GGA-PBEsol run on In3AlGa2P6 in No. 8 finished: longitudinal sound speed in the polycrystalline material = 5.484 km/s, transverse sound velocity vt of the polycrystalline aggregate = 3.050 km/s, Debye temperature ΘD from the average sound velocity = 357.3 K
GGA-PBEsol run on BeZn3Se2S2 in No. 35 finished: longitudinal sound speed in the polycrystalline material = 5.190 km/s, transverse sound velocity vt of the polycrystalline aggregate = 2.816 km/s, Debye temperature ΘD from the average sound velocity = 348.6 K
LDA run on GaAl3AsPSb2 in Cm finished: longitudinal sound speed in the polycrystalline material = 5.270 km/s, transverse sound velocity vt of the polycrystalline aggregate = 3.014 km/s, Debye temperature ΘD from the average sound velocity = 343.2 K
r²SCAN run on TaTiFe in Imma finished: longitudinal sound speed in the polycrystalline material = 5.111 km/s, transverse sound velocity vt of the polycrystalline aggregate = 2.756 km/s, Debye temperature ΘD from the average sound velocity = 371.2 K
r²SCAN run on La4Ni3PdZn2 in No. 8 finished: longitudinal sound speed in the polycrystalline material = 3.658 km/s, transverse sound velocity vt of the polycrystalline aggregate = 1.614 km/s, Debye temperature ΘD from the average sound velocity = 196.6 K
PET-OMat-S (machine-learned potential) run on MgScCu2 in Fm-3m finished: longitudinal sound speed in the polycrystalline material = 4.957 km/s, transverse sound velocity vt of the polycrystalline aggregate = 2.573 km/s, Debye temperature ΘD from the average sound velocity = 338.2 K
PET-MAD-S 1.6+D3(BJ) (machine-learned potential) run on ThIrBi in F-43m finished: longitudinal sound speed in the polycrystalline material = 3.452 km/s, transverse sound velocity vt of the polycrystalline aggregate = 1.558 km/s, Debye temperature ΘD from the average sound velocity = 176.2 K
PET-OMat-S (machine-learned potential) run on CaPtP in P213 finished: longitudinal sound speed in the polycrystalline material = 4.210 km/s, transverse sound velocity vt of the polycrystalline aggregate = 1.927 km/s, Debye temperature ΘD from the average sound velocity = 236.4 K
N12 run on CaMgAgInSe4 in No. 82 finished: longitudinal sound speed in the polycrystalline material = 3.599 km/s, transverse sound velocity vt of the polycrystalline aggregate = 1.552 km/s, Debye temperature ΘD from the average sound velocity = 170.6 K
r²SCAN run on WNi4 in No. 12 finished: longitudinal sound speed in the polycrystalline material = 5.053 km/s, transverse sound velocity vt of the polycrystalline aggregate = 2.236 km/s, Debye temperature ΘD from the average sound velocity = 328.7 K
r²SCAN run on SiGe3C4 in No. 38 finished: longitudinal sound speed in the polycrystalline material = 8.514 km/s, transverse sound velocity vt of the polycrystalline aggregate = 5.206 km/s, Debye temperature ΘD from the average sound velocity = 746.2 K
MACE-MPA-0 (machine-learned potential) run on spinel CdAl2O4 in Fd-3m finished: longitudinal sound speed in the polycrystalline material = 7.053 km/s, transverse sound velocity vt of the polycrystalline aggregate = 3.561 km/s, Debye temperature ΘD from the average sound velocity = 537.8 K
AM05 run on double perovskite K2LiAlH6 finished: longitudinal sound speed in the polycrystalline material = 6.194 km/s, transverse sound velocity vt of the polycrystalline aggregate = 3.938 km/s, Debye temperature ΘD from the average sound velocity = 567.0 K
GGA-PBEsol run on LiVTiSe4 in No. 8 finished: longitudinal sound speed in the polycrystalline material = 3.739 km/s, transverse sound velocity vt of the polycrystalline aggregate = 2.222 km/s, Debye temperature ΘD from the average sound velocity = 273.6 K
MACE-MPA-0 (machine-learned potential) run on SnGe2Si3C2 in Cm (remark: doubtful: it relaxed to a cell whose proportions differ from the given one's by over 8%) finished: longitudinal sound speed in the polycrystalline material = 5.452 km/s, transverse sound velocity vt of the polycrystalline aggregate = 2.530 km/s, Debye temperature ΘD from the average sound velocity = 330.7 K
GGA-PBEsol run on Li3Hg2In3SeS7 in P1 finished: longitudinal sound speed in the polycrystalline material = 3.662 km/s, transverse sound velocity vt of the polycrystalline aggregate = 1.809 km/s, Debye temperature ΘD from the average sound velocity = 211.0 K
GGA-PBEsol run on Mg2Cd4SSe5 in P1 finished: longitudinal sound speed in the polycrystalline material = 3.891 km/s, transverse sound velocity vt of the polycrystalline aggregate = 1.779 km/s, Debye temperature ΘD from the average sound velocity = 199.2 K
PET-OMAD-S (machine-learned potential) run on Ba2AuCu in No. 225 finished: longitudinal sound speed in the polycrystalline material = 2.545 km/s, transverse sound velocity vt of the polycrystalline aggregate = 1.285 km/s, Debye temperature ΘD from the average sound velocity = 139.2 K
GGA-PBEsol run on Ba4SrCa3Bi4 in I-42m finished: longitudinal sound speed in the polycrystalline material = 2.601 km/s, transverse sound velocity vt of the polycrystalline aggregate = 1.279 km/s, Debye temperature ΘD from the average sound velocity = 126.6 K
GGA-PBEsol run on TaNb3Ni4 in No. 107 finished: longitudinal sound speed in the polycrystalline material = 5.432 km/s, transverse sound velocity vt of the polycrystalline aggregate = 2.517 km/s, Debye temperature ΘD from the average sound velocity = 349.2 K
GGA-PBEsol run on Cs3RbPd2Se4 in No. 8 finished: longitudinal sound speed in the polycrystalline material = 2.843 km/s, transverse sound velocity vt of the polycrystalline aggregate = 1.455 km/s, Debye temperature ΘD from the average sound velocity = 155.2 K
GGA-PBEsol run on AlN in No. 225 finished: longitudinal sound speed in the polycrystalline material = 11.76 km/s, transverse sound velocity vt of the polycrystalline aggregate = 7.460 km/s, Debye temperature ΘD from the average sound velocity = 1208 K; vs expt.: AlN (P63mc): transverse speed of sound 6.27 km/s (ceramic, density 3.23 g/cm3), Debye temperature 1150 K (298 K); AlN (wurtzite, P63mc): longitudinal speed of sound 10127 m/s
GGA-PBEsol run on ScTi5Co6 in No. 71 finished: longitudinal sound speed in the polycrystalline material = 5.992 km/s, transverse sound velocity vt of the polycrystalline aggregate = 2.911 km/s, Debye temperature ΘD from the average sound velocity = 414.1 K
GGA-PBEsol run on ZrTi3Nb2Sb2 in I4mm finished: longitudinal sound speed in the polycrystalline material = 5.475 km/s, transverse sound velocity vt of the polycrystalline aggregate = 2.986 km/s, Debye temperature ΘD from the average sound velocity = 376.1 K
GGA-PBEsol run on TiFePt2 in No. 139 finished: longitudinal sound speed in the polycrystalline material = 5.197 km/s, transverse sound velocity vt of the polycrystalline aggregate = 2.887 km/s, Debye temperature ΘD from the average sound velocity = 397.0 K
PET-OMAD-S (machine-learned potential) run on CaYAuGe in No. 216 finished: longitudinal sound speed in the polycrystalline material = 3.949 km/s, transverse sound velocity vt of the polycrystalline aggregate = 2.187 km/s, Debye temperature ΘD from the average sound velocity = 257.3 K
GFN1-xTB (tight binding) run on Sn4Ge10SiC in No. 1 finished: longitudinal sound speed in the polycrystalline material = 3.891 km/s, transverse sound velocity vt of the polycrystalline aggregate = 2.162 km/s, Debye temperature ΘD from the average sound velocity = 249.6 K
r²SCAN run on SrPo in No. 225 finished: longitudinal sound speed in the polycrystalline material = 3.066 km/s, transverse sound velocity vt of the polycrystalline aggregate = 1.798 km/s, Debye temperature ΘD from the average sound velocity = 173.1 K
MACE-MPA-0 (machine-learned potential) run on NpH2 in Fm-3m (remark: not the ground state) finished: longitudinal sound speed in the polycrystalline material = 2.632 km/s, transverse sound velocity vt of the polycrystalline aggregate = 1.164 km/s, Debye temperature ΘD from the average sound velocity = 170.2 K
GGA-PBEsol run on Cs2AsPS6 in No. 44 finished: longitudinal sound speed in the polycrystalline material = 2.208 km/s, transverse sound velocity vt of the polycrystalline aggregate = 1.220 km/s, Debye temperature ΘD from the average sound velocity = 130.3 K
GGA-PBEsol run on B5P2AsSb2 in C2 finished: longitudinal sound speed in the polycrystalline material = 7.612 km/s, transverse sound velocity vt of the polycrystalline aggregate = 4.854 km/s, Debye temperature ΘD from the average sound velocity = 656.4 K
GGA-PBEsol run on Cd6Se4TeS in C222 (remark: doubtful: it relaxed to a cell whose proportions differ from the given one's by over 8%) finished: longitudinal sound speed in the polycrystalline material = 3.590 km/s, transverse sound velocity vt of the polycrystalline aggregate = 1.655 km/s, Debye temperature ΘD from the average sound velocity = 181.7 K